Calculated properties

According to LDA, the (100) surface of MnPdP in P4/nmm (9.1 Å film) has a net magnetic moment μ of 0.79 μ_B/atom. At the WC level, barium molybdenum tungsten oxide (Ba2MoWO6) in Fm-3m, no. 225 shows a net magnetic moment μ of 0.12 μ_B/atom. At the LDA level, the (110) surface of intermetallic HfTaMn2 in P4/mmm, no. 123 (8.7 Å slab) shows a net magnetic moment μ of 0.39 μ_B/atom. At the HSE06 level, the (10-10) surface of intermetallic WCo4Al in P-3m1, no. 164 (4.0 Å slab) shows a net magnetic moment μ of 1.29 μ_B/atom. According to HISS, the (010) surface of intermetallic HfCo6Ga5 in Cmmm, no. 65 (18.3 Å slab) has a net magnetic moment μ of 0.66 μ_B/atom. At the r2SCAN level, vanadium chromium selenide (V3CrSe8) in R-3m, no. 166 shows a net magnetic moment μ of 0.45 μ_B/atom. At the PBEsol level, the (001) surface of erbium titanium silicide (ErTiSi) in P4/nmm, no. 129 (7.5 Å slab) shows a net magnetic moment μ of 0.74 μ_B/atom. According to HSE12s, a slab cut parallel to the (001) plane of intermetallic PtNi2 (approximately 11 Å thick, with Cu on the outermost Ni sites) (remark: doubtful: the cells may be in different spin or electronic states, so their differences needn't come from the stated change) has a net magnetic moment μ of 0.48 μ_B/atom.